Formula  Symmetry  Method  Minimum optical phonon frequency ω<sub>min</sub> at the Γ point (imaginary modes negative) [cm^-1]
Fe<sub>3</sub>PtNi<sub>2</sub>  Cmmm, #65  EAM (force field)  124.9